Computed values

According to hybrid DFT (HSE06), an Al–F defect pair (Al(Si)–F(O)) in HfSiO4 (I4_1/amd, tetragonal) (charge +1, spin 1/2, about C1 symmetry, nucleus: Si with 4 O at 1.63 Å, 3.28 Å from the atom with the most spin) (remark: the isotropic part lacks core polarization) has an isotropic hyperfine interaction with the ²⁹Si nucleus of 2.27 MHz and a silicon-29 dipolar hyperfine coupling constant (A∥ − A_iso)/2 of -0.33 MHz. At the DFT (r2SCAN) level, an O atom (bonded to 1 Ga and 2 Zn; to 2 Ga and 1 Zn without the defect; 3.86 Å from the defect) at an O vacancy holding one H (charge +1; as H on metal; the missing O was bonded to 2 Ga and 1 Zn; nearest metals Ga at 2.0 Å, Ga at 2.0 Å, Zn at 2.6 Å, Ga at 3.1 Å and Ga at 3.3 Å) in amorphous GaZnO_x (Ga/Zn = 5/1) (remark: such values missed their lab check; a learned potential made the glass) shows a C_Q (e²qQ/h) of ¹⁷O of 4.32 MHz and an asymmetry ηQ of the quadrupole coupling tensor of 0.86. At the G₀W₀@r2SCAN + r2SCAN relaxation energies level, Ag on Hf's site in HfO2 (P42/nmc) (remark: less sure for a partly filled d or f shell; the host's gap may be too narrow; not converged with the cell's size; not checked against measurements) shows a charge-state transition level (-1/+1) referenced to the VBM of 1.49 eV, a charge-state transition level (-2/-1) referenced to the VBM of 1.74 eV, a charge-state transition level (-3/-2) referenced to the VBM of 2.25 eV and a charge-state transition level (-4/-3) referenced to the VBM of 6.30 eV. At the LAK on r2SCAN geometries level, a Zn atom (bonded to 4 O; 3.43 Å from the defect) at an O vacancy holding one H (charge -1; as H on metal; the missing O was bonded to 2 In and 2 Zn; nearest metals Zn at 1.9 Å, In at 1.9 Å, Zn at 2.1 Å, In at 2.4 Å and Zn at 2.7 Å) in amorphous InZnO_x (In/Zn = 1/3) (remark: such values missed their lab check; a learned potential made the glass; it may ionize in a larger cell; metals trap two of the electrons, and in HSE06 such forms are almost never as stable as charge +1) shows a C_Q (e²qQ/h) of ⁶⁷Zn of -32.1 MHz. At the DD-PBE0 on HSE06 geometries level, F on O's site next to Ga on Al's site in alpha-Al2O3 (R-3c) (charge 0, spin 1/2, about C1 symmetry, nucleus: O with 3 Al at 1.81 to 1.93 Å and 1 Ga at 2.25 Å, 2.25 Å from the atom with the most spin) (remark: this charge is never the stable one) shows an a_iso(¹⁷O) of -76.9 MHz, a ¹⁷O dipolar hyperfine coupling T (A∥ = a_iso + 2T) of -9.37 MHz, an eQV_zz/h at the ¹⁷O nucleus of 2.49 MHz and a Voronoi spin population of the atom of 0.064 electrons. At the rev-vdW-DF2 level, a bilayer of GaSe-type GaInSe2 (Se-Ga-In-Se from the bottom) on ZrSe2 in AbC AbbA stacking (site order bottom to top, uppercase = anion, coherently strained layers) (remark: not checked against measurements; sensitive to the choice of valence shells) shows an interlayer distance between facing atomic planes of 3.018 Å. At the DFT (r2SCAN) level, Mo diffusion along the Σ3(112)[1-10] symmetric tilt GB in bcc W (remark: this method missed its lab check) shows an Arrhenius activation energy for diffusion along [1-10], including any point-defect formation term of 4.85 eV, an Arrhenius activation energy for diffusion along [11-1], including any point-defect formation term of 4.67 eV, a minimum activation energy over directions, referenced to bulk diffusion of -0.76 eV and a minimum Qgb plus segregation energy, relative to lattice diffusion of -0.81 eV. According to LAK on r2SCAN geometries, a Ga atom (bonded to 4 O; to 5 O without the defect; 2.36 Å from the defect) at an O vacancy (charge +2; the missing O was bonded to 2 In and 2 Ga; nearest metals In at 2.2 Å, Ga at 2.3 Å, Ga at 2.4 Å, In at 2.7 Å and Ga at 3.3 Å) in non-crystalline InGaZnO4 (remark: such values missed their lab check; a learned potential made the glass) has a ⁷¹Ga quadrupole coupling constant (C_Q) of 9.4 MHz.